First-principles data

We ran ωB97M-V//r²SCAN+rVV10 on the reaction ScI2* + F* → Sc vacancy + ScFI2(g) at a top Sc atom (originally bonded to 5 F) on ScF3(100) at its fivefold site (1.62 nm² cell) (remark: not checked against measurements; a state may be metastable; includes a rearrangement of the surface; the vacancy's form may be peculiar to r2SCAN+rVV10) and found that its energy required for desorption of the etch product is 5.82 eV.
When the reaction Cu(dmae)* → Cu vacancy + Cu(dmae)(g) (dmae = 2-dimethylaminoethoxide) at a top Cu atom (originally bonded to 3 Cl) on CuCl(110) (1.60 nm² cell) is calculated with HSE06-D3(BJ)//r²SCAN+rVV10 (remark: not checked against measurements; the whole slab distorted, so it may not be the real surface), the energy required for desorption of the etch product is 3.41 eV.